DFT results

TiS<sub>2</sub> in #186, biaxial ε<sub>∥</sub> = +2.4%, (0001) plane by LDA => N(E) within ~0.2 eV of E<sub>F</sub> 0.248 states/eV per atom, elastic strain energy 11.14 meV/atom, mean in-plane normal stress in the tension-positive convention 4.111 GPa
TaHf2MoCo2 in Fmm2 by GAM => N(E) within ~0.2 eV of E<sub>F</sub> 0.916 states/eV per atom
Ag<sub>3</sub>Cu in #139 by PBEsol => N(E) within ~0.2 eV of E<sub>F</sub> 0.278 states/eV per atom, ⟨v<sub>F</sub>⟩ 12.46 10⁵ m/s, shear modulus (VRH average) 33.06 GPa, modulus of elasticity (Hill average) 91.32 GPa, elastic stiffness c11 146.2 GPa, elastic stiffness c12 123.8 GPa
RbSr<sub>2</sub>Ca<sub>3</sub> in #123, at the lattice parameters of BaSr<sub>2</sub>Ca<sub>3</sub> by HSE06 => N(E) within ~0.2 eV of E<sub>F</sub> 0.920 states/eV per atom
A15 Nb3Sn in Pm-3n, -1% uniaxial strain along [111] by HSE06 => N(E) within ~0.2 eV of E<sub>F</sub> 1.110 states/eV per atom, elastic strain energy -2.882 meV/atom, axial stress under uniaxial loading (tensile positive) 1.379 GPa
ZrHf2Mo in P4/mmm, on the lattice of ZrTi2Mo by LDA (VWN) => N(E) within ~0.2 eV of E<sub>F</sub> 1.351 states/eV per atom, ⟨v<sub>F</sub>⟩ 4.090 10⁵ m/s
TiNbRu<sub>2</sub> in #123, shear strain of +2.4% between the [100] and [001] directions by PBEsol => N(E) within ~0.2 eV of E<sub>F</sub> 1.022 states/eV per atom, ⟨v<sub>F</sub>⟩ 3.230 10⁵ m/s, elastic strain energy 2.417 meV/atom, shear stress 2.125 GPa
Ca<sub>2</sub>Cu<sub>2</sub>NAs in #187 by r2SCAN+D3(BJ) => N(E) within ~0.2 eV of E<sub>F</sub> 0.080 states/eV per atom
ordered V<sub>2</sub>Si<sub>0.5</sub>Sn<sub>0.5</sub>C in #187 by HSE06 => N(E) within ~0.2 eV of E<sub>F</sub> 0.450 states/eV per atom
rock-salt InAs, at the lattice parameters of InP by PBEsol => N(E) within ~0.2 eV of E<sub>F</sub> 0.487 states/eV per atom, ⟨v<sub>F</sub>⟩ 9.091 10⁵ m/s, unscreened plasma energy averaged over polarisation directions 7.641 eV, orientation-averaged ρλ product 8.727 10⁻¹⁶ Ω m²
Nb<sub>6</sub>W in #12 by PBEsol => N(E) within ~0.2 eV of E<sub>F</sub> 1.222 states/eV per atom, shear modulus (VRH average) 36.78 GPa, modulus of elasticity (Hill average) 103.9 GPa, ν<sub>H</sub> 0.412, polycrystalline longitudinal elastic wave velocity v<sub>l</sub> 4.904 km/s, polycrystalline transverse sound velocity 1.897 km/s
PdAg<sub>4</sub>Sn in #12 by r2SCAN => N(E) within ~0.2 eV of E<sub>F</sub> 0.298 states/eV per atom
MAX-phase V<sub>2</sub>CGe by BLYP => N(E) within ~0.2 eV of E<sub>F</sub> 0.696 states/eV per atom
La<sub>7</sub>In in #225, +1.5% [110] uniaxial strain by r2SCAN => N(E) within ~0.2 eV of E<sub>F</sub> 1.345 states/eV per atom, elastic strain energy 0.529 meV/atom, axial stress under uniaxial loading (tensile positive) 0.435 GPa
WMo<sub>2</sub>Pt in #131, at the lattice parameters of TiMo<sub>2</sub>Pt by HSE06 => N(E) within ~0.2 eV of E<sub>F</sub> 0.702 states/eV per atom
Mn3Pt in P63/mmc, on the lattice of Mn3Pb by r2SCAN => N(E) within ~0.2 eV of E<sub>F</sub> 0.755 states/eV per atom, spin polarisation in the vicinity of the Fermi level -53.77 %, max. atomic spin moment m<sub>s</sub> 4.294 Bohr magnetons [measured: unstrained Mn3Pt (cubic, Pm-3m): ordered moment 3 μB (for Mn, 77 K)]
WRuSi<sub>2</sub> in #187 by SCAN => N(E) within ~0.2 eV of E<sub>F</sub> 0.371 states/eV per atom, ⟨v<sub>F</sub>⟩ 4.712 10⁵ m/s
YScGa<sub>2</sub> in #38 by r2SCAN => N(E) within ~0.2 eV of E<sub>F</sub> 0.723 states/eV per atom, ⟨v<sub>F</sub>⟩ 3.019 10⁵ m/s
ZrNiCuSi<sub>2</sub> in #119, -1.2% [100] uniaxial strain by HSE06 => N(E) within ~0.2 eV of E<sub>F</sub> 0.195 states/eV per atom, elastic strain energy 1.293 meV/atom, axial stress under uniaxial loading (tensile positive) -2.413 GPa
Ti3S2Se4 in P-3m1 by LDA (VWN) => N(E) within ~0.2 eV of E<sub>F</sub> 0.304 states/eV per atom
ZrRh<sub>2</sub>Au in #123, at the lattice parameters of ZrRh<sub>2</sub>Cu by HSE12s => N(E) within ~0.2 eV of E<sub>F</sub> 0.625 states/eV per atom, ⟨v<sub>F</sub>⟩ 4.159 10⁵ m/s
TiZn<sub>2</sub>Sb in #119, at the lattice parameters of ZrZn<sub>2</sub>Sb by r2SCAN => N(E) within ~0.2 eV of E<sub>F</sub> 0.509 states/eV per atom, ⟨v<sub>F</sub>⟩ 3.871 10⁵ m/s, unscreened plasma energy averaged over polarisation directions 3.625 eV, bare in-plane plasma frequency ω<sub>p</sub>,ab 3.921 eV, c-axis unscreened plasma energy 2.943 eV, orientation-averaged ρλ product 17.12 10⁻¹⁶ Ω m²
Hf<sub>2</sub>GaC in #166, +0.75% [11-20] uniaxial strain by r2SCAN => N(E) within ~0.2 eV of E<sub>F</sub> 0.260 states/eV per atom, ⟨v<sub>F</sub>⟩ 6.921 10⁵ m/s, elastic strain energy 0.737 meV/atom, axial stress under uniaxial loading (tensile positive) 1.971 GPa
Ti<sub>3</sub>W<sub>5</sub> in #229 by PBEsol => N(E) within ~0.2 eV of E<sub>F</sub> 1.253 states/eV per atom, shear modulus (VRH average) 65.61 GPa, modulus of elasticity (Hill average) 180.1 GPa, elastic stiffness c11 322.6 GPa, elastic stiffness c12 190.6 GPa, elastic stiffness c44 65.35 GPa